Relaxed structures from a DFT study of In on P's site at the In core of the 30° Shockley partial in InP (F-43m)

They can include metastable forms and reference structures, such as a clean host or a free molecule. Learned potentials proposed many of the starting structures, and made any amorphous part.

The defect in the dipole's cell (In289P287, charge +3, net moment 1 μB), relaxed in r2SCAN:
576
Lattice="22.3452 -20.4671 0.9988 21.172 20.4671 -0.9253 0 0 16.707" pbc="T T T"
P 13.002 9.788 -0.41
In 15.425 10.638 -0.29
In 29.906 10.642 -0.333
P 15.452 13.216 -0.288
In 17.966 3.842 -0.152
P 17.893 6.395 -0.23
P 25.14 6.376 -0.183
In 20.309 7.232 -0.19
In 27.537 7.233 -0.227
P 20.281 9.788 -0.216
P 27.51 9.782 -0.247
In 22.694 10.632 -0.203
P 22.696 13.188 -0.174
In 17.886 14.045 -0.194
In 25.102 14.039 -0.2
P 22.807 2.969 -0.097
In 25.204 3.824 -0.107
P 17.95 16.612 -0.098
P 25.127 16.593 -0.122
In 20.383 17.477 -0.077
In 15.859 0.447 0.039
In 22.94 0.418 0.037
P 13.522 -0.475 0.143
In 20.695 -2.978 0.174
In 13.546 -3.029 0.295
In 27.967 -3.005 0.257
P 32.827 -3.873 0.356
In 11.172 -6.559 0.488
In 32.889 -6.446 0.472
P 11.224 -4.047 0.495
In 35.249 -3.106 0.541
P 8.736 -7.286 0.622
In 6.345 -3.005 0.736
P 6.393 -0.443 0.869
In 4.063 0.471 0.985
P 42.925 -0.428 1.087
In 40.539 0.457 1.168
P 4.412 3.003 1.243
In 35.677 -0.48 1.338
In 6.866 3.831 1.305
P 6.923 6.387 1.421
In 35.946 3.898 1.547
P 9.975 -0.634 1.633
P 35.977 6.441 1.564
In 9.362 7.197 1.618
P 11.894 2.924 1.718
P 33.556 3.058 1.727
In 31.137 7.302 1.733
P 31.131 9.838 1.743
In 11.794 10.663 1.661
In 14.303 3.828 1.845
P 14.244 6.386 1.761
In 16.665 7.235 1.845
P 16.65 9.799 1.804
In 26.306 10.633 1.848
In 28.806 3.84 1.943
P 21.524 6.381 1.906
P 28.761 6.392 1.853
In 23.931 7.228 1.905
P 23.902 9.783 1.883
In 19.072 10.638 1.868
P 19.087 13.199 1.895
P 26.302 13.186 1.874
In 21.505 14.048 1.92
P 19.184 2.982 1.958
P 26.423 2.967 1.985
In 21.593 3.827 1.981
P 21.561 16.608 2.004
In 23.977 17.471 1.989
P 31.241 -0.474 2.069
P 24.166 -0.444 2.132
In 12.244 0.413 2.145
In 19.35 0.433 2.142
In 26.554 0.416 2.117
In 21.95 -16.605 2.245
P 16.951 -0.42 2.189
P 19.528 -17.458 2.302
P 22.007 -14.051 2.337
In 24.427 -13.208 2.341
In 21.987 -6.388 2.342
P 21.918 -3.834 2.267
In 17.099 -2.972 2.301
In 24.326 -2.996 2.28
In 17.211 -13.172 2.4
P 24.437 -10.651 2.374
P 17.199 -10.625 2.428
In 19.61 -9.781 2.377
In 26.858 -9.818 2.419
P 26.838 -7.258 2.389
P 19.576 -7.229 2.359
In 14.75 -6.391 2.45
P 29.208 -3.862 2.369
P 14.707 -3.839 2.409
In 31.619 -2.988 2.426
In 29.256 -6.424 2.465
In 9.96 -3.098 2.477
P 31.726 -10.69 2.56
In 12.372 -9.801 2.575
P 12.354 -7.258 2.612
P 34.152 -7.215 2.592
In 7.531 -6.435 2.717
In 33.39 0.683 2.674
In 36.569 -6.331 2.757
P 7.557 -3.885 2.774
P 36.596 -3.698 2.77
In 7.824 0.43 2.801
In 39.079 -2.964 2.975
P 2.971 -0.437 3.089
In 0.591 0.446 3.137
P 39.31 -0.407 3.232
P 8.138 2.929 3.377
In 36.997 0.647 3.539
P 37.142 3.155 3.658
In 10.596 3.723 3.746
P 10.586 6.309 3.728
In 34.781 7.292 3.67
In 32.381 3.99 3.84
P 32.358 6.51 3.813
In 13.001 7.211 3.831
P 13.004 9.791 3.765
In 29.921 10.667 3.842
P 17.886 6.384 3.944
In 27.549 7.246 3.941
P 27.523 9.797 3.928
In 15.42 10.662 3.865
P 15.437 13.246 3.856
P 15.527 2.976 3.97
P 30.046 2.966 4.008
In 17.951 3.825 4.028
P 25.152 6.382 3.992
In 20.304 7.229 3.986
P 20.284 9.788 3.958
In 22.697 10.638 3.971
P 22.711 13.198 3.999
In 17.874 14.058 3.973
In 25.122 14.056 3.974
P 22.817 2.974 4.078
In 25.212 3.829 4.065
P 17.929 16.623 4.057
P 25.187 16.617 4.051
In 20.365 17.468 4.097
P 27.725 -0.462 4.242
P 20.585 -0.431 4.219
In 15.662 0.431 4.239
In 22.975 0.425 4.215
In 30.095 0.395 4.204
P 23.137 -17.467 4.329
In 25.562 -16.607 4.336
In 18.393 -16.542 4.415
P 25.631 -14.052 4.433
In 20.827 -13.169 4.433
P 23.201 -7.232 4.439
P 18.315 -3.831 4.383
P 25.55 -3.847 4.387
In 20.714 -2.982 4.352
In 27.962 -3.012 4.431
P 13.223 -0.429 4.37
P 18.413 -14.001 4.482
In 28.058 -13.212 4.5
P 20.818 -10.62 4.465
P 28.089 -10.648 4.517
In 16.004 -9.78 4.529
In 23.234 -9.786 4.459
P 15.972 -7.234 4.52
In 18.375 -6.382 4.451
In 25.618 -6.404 4.467
P 32.979 -3.726 4.55
In 13.473 -2.978 4.476
P 13.603 -10.641 4.626
In 30.516 -9.809 4.628
P 30.525 -7.229 4.567
In 11.11 -6.347 4.673
In 32.939 -6.327 4.655
P 11.056 -3.76 4.688
P 8.732 -7.252 4.799
In 6.433 -2.999 4.903
In 35.444 -2.946 4.947
P 6.733 -0.439 4.993
In 4.291 0.431 5.128
P 42.899 -0.441 5.27
In 40.534 0.455 5.34
P 4.448 2.984 5.408
P 35.831 -0.44 5.538
In 33.587 0.688 5.484
In 6.888 3.816 5.461
P 6.934 6.379 5.583
In 35.965 4.01 5.757
P 35.98 6.53 5.774
In 9.365 7.2 5.785
In 11.79 10.664 5.832
P 11.843 2.889 5.925
P 33.581 3.175 5.936
P 14.231 6.364 5.94
In 31.136 7.309 5.916
P 31.131 9.844 5.921
In 14.274 3.798 6.032
P 28.761 6.395 6.025
In 16.652 7.23 6.011
P 16.64 9.799 5.962
In 19.065 10.636 6.037
In 26.306 10.629 6.021
P 19.189 2.982 6.128
In 28.812 3.844 6.07
P 21.526 6.382 6.079
In 23.933 7.228 6.076
P 23.901 9.781 6.056
P 19.084 13.2 6.057
P 26.297 13.179 6.054
In 21.505 14.048 6.089
In 23.982 17.48 6.146
P 26.427 2.974 6.16
In 21.596 3.829 6.153
P 21.566 16.608 6.168
P 16.97 -0.429 6.285
P 24.163 -0.438 6.33
P 31.434 -0.392 6.308
In 19.362 0.433 6.277
In 26.547 0.425 6.321
In 21.956 -16.596 6.428
P 19.542 -17.46 6.48
P 22.012 -14.041 6.513
In 24.429 -13.189 6.52
P 24.448 -10.633 6.549
P 19.581 -7.216 6.546
In 21.992 -6.381 6.525
P 14.707 -3.847 6.535
P 21.922 -3.827 6.456
P 29.248 -3.825 6.537
In 17.098 -2.979 6.457
In 24.33 -2.99 6.462
In 17.229 -13.142 6.587
P 17.208 -10.6 6.618
In 19.62 -9.766 6.561
In 26.87 -9.799 6.597
P 26.859 -7.236 6.564
In 14.755 -6.397 6.606
In 29.28 -6.395 6.635
In 31.663 -2.941 6.584
In 12.105 0.406 6.564
P 31.726 -10.689 6.733
In 12.373 -9.804 6.704
P 12.357 -7.263 6.699
P 34.158 -7.22 6.764
In 7.526 -6.449 6.908
In 9.925 -3.098 6.917
In 36.593 -6.41 6.966
P 7.527 -3.904 6.995
P 36.659 -3.841 7.031
In 39.104 -2.992 7.168
P 3.002 -0.425 7.183
In 7.684 0.447 7.224
In 0.614 0.445 7.27
P 39.365 -0.439 7.432
In 37.023 0.498 7.572
P 8.092 2.965 7.577
P 9.934 -0.626 7.74
P 37.139 3.039 7.78
In 10.563 3.741 7.941
P 10.575 6.321 7.905
In 34.76 7.354 7.865
P 13.004 9.786 7.936
In 32.338 3.984 7.999
P 32.357 6.509 8.001
In 12.996 7.21 8.006
In 29.907 10.644 8.025
P 15.555 2.979 8.141
P 17.892 6.395 8.111
In 27.54 7.235 8.115
P 20.28 9.79 8.128
P 27.512 9.784 8.105
In 15.431 10.626 8.052
In 22.694 10.632 8.145
P 15.464 13.195 8.054
In 25.103 14.037 8.15
P 30.008 3.014 8.187
In 17.965 3.843 8.195
In 25.205 3.83 8.236
P 25.142 6.381 8.17
In 20.308 7.234 8.158
P 22.696 13.188 8.173
In 17.891 14.039 8.154
P 17.965 16.604 8.241
P 25.127 16.591 8.227
In 30.157 0.473 8.341
P 22.809 2.975 8.256
In 20.396 17.47 8.277
P 20.539 -0.421 8.403
P 27.796 -0.441 8.41
In 15.858 0.447 8.39
In 22.94 0.424 8.398
P 23.15 -17.469 8.501
In 25.576 -16.609 8.497
In 20.696 -2.972 8.528
P 13.522 -0.476 8.495
In 18.377 -16.579 8.583
P 25.636 -14.053 8.6
In 20.822 -13.181 8.61
P 20.823 -10.629 8.642
In 23.238 -9.786 8.637
P 23.214 -7.23 8.615
In 18.363 -6.37 8.631
In 25.63 -6.394 8.64
P 18.292 -3.818 8.562
P 25.573 -3.835 8.561
In 13.546 -3.029 8.648
In 27.988 -2.996 8.598
P 18.409 -14.03 8.658
In 28.066 -13.224 8.668
P 28.089 -10.657 8.692
In 15.99 -9.761 8.71
P 15.954 -7.213 8.704
P 30.521 -7.237 8.743
P 32.963 -3.761 8.72
P 13.571 -10.577 8.815
In 30.514 -9.817 8.804
In 11.174 -6.56 8.841
In 32.939 -6.359 8.829
P 11.224 -4.047 8.849
P 8.737 -7.285 8.978
In 6.346 -3.007 9.088
In 35.415 -3.02 9.109
P 6.398 -0.445 9.22
In 4.07 0.471 9.337
P 42.963 -0.438 9.448
In 40.584 0.441 9.513
P 35.706 -0.458 9.553
P 4.413 3.004 9.597
In 6.867 3.83 9.658
P 6.922 6.386 9.774
In 35.994 3.963 9.87
P 35.98 6.488 9.921
P 9.975 -0.636 9.984
In 33.551 0.692 9.967
In 9.36 7.194 9.97
In 11.792 10.646 10.009
P 11.892 2.92 10.07
P 33.575 3.17 10.085
P 14.244 6.379 10.11
In 31.135 7.307 10.101
P 16.656 9.778 10.146
P 31.13 9.843 10.108
In 14.301 3.823 10.196
P 28.755 6.409 10.208
In 16.668 7.22 10.192
P 23.899 9.786 10.235
In 19.073 10.627 10.218
In 26.305 10.634 10.199
P 19.094 13.188 10.241
P 26.301 13.187 10.227
P 19.18 2.986 10.309
P 26.414 2.974 10.336
In 21.589 3.832 10.331
In 28.784 3.864 10.262
P 21.519 6.386 10.257
In 23.927 7.232 10.255
In 21.51 14.04 10.272
In 23.984 17.466 10.343
P 21.57 16.599 10.358
P 16.946 -0.418 10.542
P 24.179 -0.437 10.488
P 31.394 -0.429 10.483
In 12.244 0.411 10.497
In 19.343 0.437 10.494
In 26.568 0.425 10.476
In 21.962 -16.603 10.602
P 21.922 -3.829 10.619
In 24.33 -2.989 10.628
P 19.547 -17.471 10.653
P 22.013 -14.049 10.69
In 24.433 -13.202 10.695
P 24.446 -10.643 10.726
In 19.617 -9.773 10.73
P 19.581 -7.223 10.713
P 26.856 -7.241 10.74
In 21.991 -6.383 10.694
P 29.242 -3.831 10.716
In 17.098 -2.969 10.656
In 17.224 -13.156 10.753
P 17.205 -10.613 10.783
In 26.867 -9.805 10.771
In 14.749 -6.388 10.806
In 29.276 -6.403 10.811
P 14.705 -3.836 10.765
In 9.959 -3.099 10.83
In 31.668 -2.998 10.765
P 31.723 -10.695 10.913
In 12.369 -9.791 10.94
P 34.158 -7.237 10.941
P 12.352 -7.25 10.972
In 7.53 -6.435 11.073
In 36.595 -6.432 11.134
P 7.556 -3.885 11.128
P 36.659 -3.857 11.19
In 7.824 0.427 11.154
In 39.104 -3.014 11.328
P 2.99 -0.443 11.444
In 0.615 0.442 11.494
P 39.313 -0.449 11.56
In 36.967 0.492 11.623
P 8.136 2.925 11.73
P 37.118 3.024 11.936
In 34.78 7.286 12.036
In 10.594 3.716 12.099
P 10.583 6.3 12.079
P 13.004 9.769 12.113
In 32.321 3.955 12.191
P 32.363 6.478 12.174
In 12.999 7.195 12.182
In 15.433 10.601 12.225
In 29.917 10.668 12.204
P 15.467 13.164 12.217
P 15.525 2.975 12.324
P 17.884 6.382 12.301
P 25.143 6.387 12.345
In 20.302 7.228 12.341
In 27.537 7.254 12.296
P 20.281 9.787 12.314
P 27.518 9.803 12.283
In 22.695 10.637 12.327
In 17.887 14.024 12.328
In 25.121 14.054 12.33
P 22.808 2.976 12.429
P 29.99 3.004 12.362
In 17.949 3.824 12.383
In 25.2 3.836 12.415
P 22.711 13.196 12.356
P 17.948 16.589 12.413
P 25.187 16.614 12.408
In 30.133 0.47 12.544
In 20.376 17.455 12.452
P 27.779 -0.451 12.584
P 20.578 -0.431 12.569
In 15.659 0.431 12.593
In 22.966 0.426 12.561
P 23.14 -17.471 12.687
In 18.366 -16.59 12.748
In 25.564 -16.61 12.692
P 18.313 -3.833 12.736
P 25.553 -3.843 12.733
In 20.712 -2.982 12.704
P 13.221 -0.43 12.724
P 25.628 -14.055 12.788
P 18.396 -14.04 12.83
In 20.812 -13.189 12.783
P 20.812 -10.635 12.817
In 23.228 -9.793 12.81
P 23.201 -7.236 12.79
In 18.374 -6.384 12.805
In 25.618 -6.403 12.815
In 13.472 -2.978 12.831
In 27.964 -3.008 12.771
In 28.055 -13.217 12.854
P 28.082 -10.654 12.871
In 16 -9.784 12.884
P 15.97 -7.238 12.876
P 30.514 -7.244 12.92
P 32.958 -3.781 12.902
P 13.599 -10.648 12.987
In 30.509 -9.823 12.981
In 32.935 -6.38 13.005
In 11.107 -6.344 13.032
P 11.053 -3.758 13.044
P 8.729 -7.251 13.156
In 6.433 -2.999 13.259
In 35.416 -3.038 13.261
P 6.737 -0.441 13.349
In 4.295 0.426 13.488
P 42.904 -0.451 13.611
In 40.54 0.443 13.646
P 35.691 -0.464 13.65
P 4.446 2.979 13.764
In 6.887 3.809 13.815
P 6.929 6.37 13.937
In 35.988 3.927 14.06
P 35.98 6.459 14.115
In 9.362 7.186 14.137
In 33.544 0.665 14.23
In 11.787 10.63 14.182
P 11.842 2.888 14.279
P 33.566 3.147 14.273
P 14.229 6.361 14.297
In 31.139 7.29 14.276
P 16.643 9.785 14.338
P 31.131 9.829 14.275
In 14.274 3.795 14.388
In 28.774 3.865 14.449
P 21.522 6.381 14.435
P 28.752 6.408 14.38
In 16.654 7.22 14.377
In 23.928 7.228 14.434
P 23.897 9.781 14.413
In 19.066 10.629 14.399
In 26.302 10.628 14.379
P 19.088 13.193 14.424
P 26.295 13.179 14.411
In 21.507 14.045 14.448
P 19.187 2.981 14.485
P 26.405 2.969 14.509
In 21.594 3.828 14.509
P 21.567 16.606 14.531
In 23.982 17.48 14.503
P 16.967 -0.431 14.639
In 19.359 0.432 14.63
P 31.372 -0.456 14.656
P 24.156 -0.444 14.667
In 26.539 0.419 14.65
P 19.523 -17.477 14.826
In 21.942 -16.606 14.779
P 21.918 -3.835 14.806
In 17.096 -2.981 14.811
In 24.326 -2.996 14.812
P 21.999 -14.053 14.866
In 17.218 -13.168 14.934
In 24.418 -13.2 14.872
P 24.434 -10.645 14.902
In 19.612 -9.781 14.912
In 26.857 -9.814 14.95
P 26.839 -7.252 14.916
P 19.575 -7.229 14.898
In 21.987 -6.389 14.876
P 14.705 -3.85 14.889
P 29.199 -3.85 14.886
In 31.616 -3.031 14.925
In 12.104 0.405 14.92
P 17.2 -10.623 14.969
In 14.753 -6.401 14.961
In 29.258 -6.422 14.986
P 31.718 -10.706 15.085
In 12.37 -9.811 15.065
P 12.355 -7.269 15.055
P 34.147 -7.259 15.117
In 36.592 -6.482 15.291
In 7.522 -6.447 15.264
P 36.663 -3.92 15.317
In 9.924 -3.096 15.272
P 7.525 -3.902 15.351
In 39.102 -3.038 15.51
P 2.992 -0.425 15.538
In 0.599 0.44 15.622
In 7.684 0.446 15.582
P 39.388 -0.479 15.735
In 37.054 0.419 15.706
P 8.093 2.964 15.933
P 9.933 -0.625 16.097
P 37.104 2.966 16.125
In 34.765 7.307 16.215
In 10.563 3.741 16.296
P 10.575 6.32 16.26
P 32.359 6.463 16.349
In 32.33 3.929 16.402
In 12.996 7.21 16.363
P 15.556 2.98 16.498
P 29.984 3.004 16.532
P 27.751 -0.455 16.74
In 30.104 0.469 16.7
P 20.538 -0.427 16.753
P 23.138 -17.474 16.853
In 18.345 -16.607 16.932
In 25.566 -16.619 16.851
P 18.29 -3.825 16.914
P 25.556 -3.848 16.914
P 18.39 -14.054 17.009
P 25.625 -14.064 16.952
In 20.807 -13.198 16.965
In 28.055 -13.242 17.021
P 28.069 -10.68 17.045
P 20.81 -10.644 16.995
In 23.226 -9.799 16.991
P 23.201 -7.243 16.968
In 18.359 -6.379 16.983
In 25.616 -6.407 16.996
In 15.985 -9.776 17.062
P 30.473 -7.285 17.096
P 15.951 -7.226 17.055
P 13.573 -10.615 17.162
In 30.493 -9.855 17.157
